Calculated properties

Formula	Symmetry	System	Method	Result
BaCuRuO₅	P1̄	-	r²SCAN	elastic constant C11 133 GPa; elastic constant C12 53.7 GPa; elastic constant C13 54.9 GPa; elastic constant C22 187 GPa; elastic constant C23 66.3 GPa; elastic constant C33 138 GPa
Nb₁₂GaSn₃	Pmmm	-	r²SCAN	Drude plasma frequency 3.03 eV; Fermi velocity vF (rms) 2.10 ×10⁵ m/s; product of resistivity and mean free path 12.4 ×10⁻¹⁶ Ω m²; minimum plasma frequency 3.00 eV; largest principal value of ωp 3.07 eV; product of bulk resistivity and mean free path (ρ0λ) along the optimal axis 12.0 ×10⁻¹⁶ Ω m²
Y₂AuSi	Amm2	-	r²SCAN	elastic constant C44 42.4 GPa; elastic constant C55 61.0 GPa; elastic constant C66 70.9 GPa
Mg₂Mn₁₂P₇	P6̄	-	r²SCAN	mean net atomic charge of Mg from Bader analysis 1.67 e; mean net atomic charge of Mn from Bader analysis 0.55 e; mean net atomic charge of P from Bader analysis -1.42 e
YPt2In	P21/m	-	r²SCAN	Y 4d PDOS at EF (states/eV/Y atom) 0.44; Pt 5d PDOS at EF (states/eV/Pt atom) 0.20; In 5s PDOS at EF (states/eV/In atom) 0.13; In 5p PDOS at EF (states/eV/In atom) 0.42
SrZnGa	Imm2	-	r²SCAN	⟨ε2^inter⟩ (800–2500 nm) 28
LiCe₂Br₆	C2/m	-	r2SCAN+rVV10	onset of opposite-spin states below the top of the valence band 3.45 eV; conduction band edge splitting ΔEc between spin channels 0.21 eV
TiTaVO₆	P4₂nm	-	r2SCAN+U	energy separation to the next valence band of the same spin 0.00 eV
C₂₀H₂₄Cl₆Sn₂	P1̄	-	r2SCAN+rVV10	mean atomic volume 11 Å³/atom
Y3Cu4Ga2	C2/m	-	r²SCAN	elastic constant C46 -5.5 GPa
Tl3CeF7	Cm	-	r²SCAN	mean atoms-in-molecules (AIM) basin volume for Tl 30.2 Å³; mean atoms-in-molecules (AIM) basin volume for Ce 15.5 Å³; mean atoms-in-molecules (AIM) basin volume for F 15.9 Å³
SrCuF₆	R3̄m	-	r²SCAN	Sr 4d PDOS at EF (states/eV/Sr atom) 0.015; Cu 3d PDOS at EF (states/eV/Cu atom) 0.75; F 2p PDOS at EF (states/eV/F atom) 0.29
Ac₂Be₂SiO₇	P4̄2₁m	-	r²SCAN	mean atomic volume 13 Å³/atom
MgAg₇Zn₄	P1̄	-	r²SCAN	principal component of the electric field gradient at the magnesium site 0.43 ×10²¹ V/m²; Mg-site field-gradient asymmetry parameter 0.56; Mg quadrupolar coupling constant CQ (absolute value) 2.07 MHz; maximum magnesium nuclear quadrupole resonance (NQR) frequency 0.587 MHz
IrHgIn₃	Pm3̄m	193Ir Mössbauer parameters	r²SCAN	Ir Mössbauer shift δ (w.r.t. Ir metal) 0.12 mm/s; electric quadrupole splitting at the iridium nucleus 0.00 mm/s
Cs₂Sn₃Sb₂S₁₀	P2₁/c	-	r2SCAN+rVV10	energy offset between the first and second valence bands 0.00 eV